GaInCu2O4 (Pmma, orthorhombic), +4.5% uniaxial strain along [001], other dimensions held; SevenNet-0+D3(BJ) (machine-learned potential); energy relative to the unstrained cell: 14.87 meV/atom; uniaxial stress, positive in tension: 8.101 GPa
Sn2Ge5Si (I-42m), -1% biaxial strain in the (001) plane; DFT (PBEsol); lattice constant a: 5.792 Å; lattice constant c: 11.88 Å; density: 5.238 g/cm³; mean distance to the nearest neighbour: 2.481 Å; shortest distance from Si to its first shell of neighbours: 2.430 Å; longest distance from Si to its first shell of neighbours: 2.430 Å
ordered CdS0.5Se0.5 (P3m1, trigonal), -1.2% biaxial strain in the (0001) plane; Stillinger-Weber (force field); volume: 25.8 Å³/atom
rock-salt MgS (Fm-3m, cubic), -2% biaxial strain in the (001) plane; DFT (PBEsol); static dielectric constant: 14.1; vs measured: unstrained MgS (rock salt, Fm-3m): static permittivity = 11
Zr2HfN3 (I4/mmm, tetragonal); MACE-MPA-0 (machine-learned potential); lowest optical phonon at the zone centre (negative if imaginary): 106.6 cm⁻¹
ordered Mg0.5Zn0.5O (P3m1, trigonal), +1.5% uniaxial strain along [0001], other dimensions held; PET-OMat-S (machine-learned potential); energy relative to the unstrained cell: 1.487 meV/atom; uniaxial stress, positive in tension: 2.596 GPa
AuCoMn2 (P4/mmm, tetragonal), +5.4% shear strain between [110] and [001]; DFT (PBE) (remark: not the ground state); density of states within about 0.2 eV of the Fermi level: 0.489 states/eV per atom; mean Fermi velocity: 4.766 10⁵ m/s; spin polarisation near the Fermi level: -18.75 %; largest spin moment on one atom: 3.501 μB
Nb4FeC3 (P63/mmc); DFT (PBE); volume: 12.6 Å³/atom
NiVHf2Si4 (Pm, monoclinic); LAK (remark: doubtful: it includes the strain energy of another functional's geometry); formation energy: -0.34 eV/atom
Bi2TiCd (R3m, rhombohedral); PET-OMAD-S (machine-learned potential); elastic constant C44: 13.41 GPa; Poisson's ratio (Hill average): 0.423; longitudinal speed of sound in a polycrystal: 2.491 km/s; transverse speed of sound in a polycrystal: 0.908 km/s; elastic Debye temperature: 101.4 K
InAl5Sb6 (P31m, trigonal), +2% biaxial strain in the (0001) plane, other dimensions held; HSE06@PBE; theoretical band gap: 1.24 eV
BaLaNi3O7 (Cm); PBE+U; formation energy: -1.89 eV/atom